Compound & Symmetry & Functional & Remark & Magnetization M [μB/atom] \\
\hline
C40 TaSi$_{2}$ & P6$_{2}$22 & DFT-r2SCAN & - & 0.00 \\
Os$_{3}$MnHo$_{2}$ & R$\bar{3}$m & DFT-r2SCAN & 4f moments left out & 0.52 \\
ilmenite-type MgGeO3 & R-3 & r2SCAN+U & - & 0.00 \\
BaSeF & Cmce & DFT-r2SCAN & - & 0.00 \\